PBEsol run on GaAl3As3Bi (#160), (11-20)-oriented surface, film thickness 6.2 Å finished: work function = 4.91 eV
LDA run on PbSe, (110) film, about 15 Å thick finished: work function = 4.65 eV
PBEsol run on cobalt, (001)-oriented slab, thickness ≈ 10 Å, Ir substituted for the outermost Co finished: work function = 5.53 eV
optB86b-vdW run on L12-ordered Au3Ag, (111)-oriented surface, film thickness 9.4 Å finished: work function = 5.17 eV
PBE+D3 run on TlGaSeTe (#160), two-dimensional crystal, number of layers: 3 (remark: doubtful) finished: work function = 4.56 eV
PBEsol run on ZnAl2 (#164), (10-10)-oriented surface, film thickness 14.5 Å finished: work function = 4.24 eV
LDA run on lanthanum, (10-10)-oriented slab, thickness ≈ 10 Å finished: work function = 3.19 eV
PBEsol run on fluorite-type nickel disilicide, (111)-oriented surface, film thickness 15.6 Å finished: work function = 4.61 eV; vs measured: NiSi2 (Fm-3m): work function 5.03 eV
rev-vdW-DF2 run on Hf2Ti2CN (#65), (010)-oriented surface, film thickness 15.3 Å finished: work function = 3.55 eV
revPBE run on ZnTeO4 (#62), (100)-oriented surface, film thickness 14.6 Å finished: work function = 5.54 eV
PBE run on orthorhombic chromium arsenide, (010)-oriented surface, film thickness 3.6 Å finished: work function = 5.06 eV
PBE run on HfSeTe (#156), two-dimensional crystal, 1 layer thick finished: work function = 4.79 eV
RPBE run on B2 AlRu (Pm-3m), (110) surface, 6.4 Å film finished: work function = 4.66 eV
PBE+D3 run on In2SeS, neutral In-on-Se antisite in a sheet, 36-atom cell (remark: doubtful) finished: work function = 5.27 eV
LDA run on Ni2GeSi (#11), (010)-oriented surface, film thickness 5.1 Å finished: work function = 4.59 eV
vdW-DF2 run on TaMoN (#129), (100)-oriented surface, film thickness 6.1 Å finished: work function = 3.75 eV
rev-vdW-DF2 run on ZrTaS2Se2 (Pm), sheet, 1 layer (remark: doubtful) finished: work function = 5.34 eV
PBE run on MnNiTe2 (P-3m1), (10-10) surface, 3.5 Å film finished: work function = 4.57 eV
r2SCAN run on NiFe (C2/m), (100) surface, 4.1 Å film finished: work function = 4.92 eV
PBEsol run on 4H-Ag (P63/mmc), (0001) surface, 7.3 Å film finished: work function = 4.56 eV; vs measured: Ag (phase not stated): work function 4.26 eV (relatively uncertain value, photoemission)
RPBE run on NiRu (#123), (110)-oriented surface, film thickness 5.4 Å finished: work function = 4.45 eV
rSCAN run on IrCuAl2, (110)-oriented slab, thickness ≈ 8 Å, Ta substituted for the outermost Al finished: work function = 4.42 eV
PBEsol run on orthorhombic indium monosulfide, (010)-oriented surface, film thickness 10.7 Å finished: work function = 4.36 eV
optB88-vdW run on Zr2CN (#166), (11-20)-oriented surface, film thickness 4.9 Å finished: work function = 3.62 eV
PBEsol run on Ta2WMo2 (C2/m), (100) surface, 6.5 Å film finished: work function = 3.70 eV
SCAN run on Cu3Pt (Pm-3m), (111) surface, 10.6 Å film (remark: doubtful: the k-mesh, or the interpolation on it, may be too coarse) finished: work function = 5.12 eV
LDA run on PtPdSi (I-4m2), (100) surface, 10.1 Å film finished: work function = 5.35 eV
PBE run on B27 titanium monosilicide, (001)-oriented surface, film thickness 7.4 Å finished: work function = 3.97 eV
AM05 run on ruthenium, (10-10)-oriented slab, thickness ≈ 12 Å, Co substituted for the outermost Ru finished: work function = 4.84 eV
PBEsol run on PtPdNi2Si2 (#156), (11-20)-oriented surface, film thickness 7.7 Å finished: work function = 4.79 eV
PBEsol run on dinickel boride (#140), (101)-oriented surface, film thickness 6.4 Å finished: work function = 4.98 eV
LDA run on GaAlN2, (110) film, about 8 Å thick ({100} on the underlying cubic axes), with Y for the outermost Al (remark: doubtful) finished: work function = 2.05 eV